{"compound": "MgAuCu₂ intermetallic", "space_group": "I4/mmm, no. 139", "system": "(100)-oriented surface, 7.7 Å thick", "method": "HSEsol+SOC", "work function [eV]": 4.06}
{"compound": "ZrNiGe", "space_group": "Pnma", "system": "(100) surface, 9.8 Å film", "method": "DFT (r2SCAN)", "work function [eV]": 4.50}
{"compound": "Rb2Co2NiS4", "space_group": "Fmmm", "system": "(110) surface, 4.9 Å film", "method": "DFT (PBEsol)", "work function [eV]": 2.66}
{"compound": "MgCoGa₂ intermetallic", "space_group": "P2₁/c, no. 14", "system": "(010)-oriented surface, 3.6 Å thick", "method": "TM", "work function [eV]": 4.24}
{"compound": "HfW₃C₄ (hafnium tungsten carbide)", "space_group": "C2/m, no. 12", "system": "(010)-oriented surface, 6.2 Å thick", "method": "DFT (PBEsol)", "work function [eV]": 4.34}
{"compound": "HfZrCN", "space_group": "I-4m2", "system": "(100) surface, 9.2 Å film", "method": "r²SCAN+SOC", "work function [eV]": 2.94}
{"compound": "CrNi₄ intermetallic", "space_group": "I4/m, no. 87", "system": "(110)-oriented surface, 3.9 Å thick", "method": "DFT (PBEsol)", "work function [eV]": 4.72}
{"compound": "SrCaInN (strontium calcium indium nitride)", "space_group": "Cmcm, no. 63", "system": "(001)-oriented surface, 14.8 Å thick", "method": "DFT (r2SCAN)", "work function [eV]": 3.17}